Simulation summary

When RhKCs2Cl6 (Fm-3m, no. 225) is calculated with vdW-DF3-opt1, the calculated largest energy gap near the Fermi level is 1.598 eV and the calculated HOMO-LUMO gap is 1.598 eV.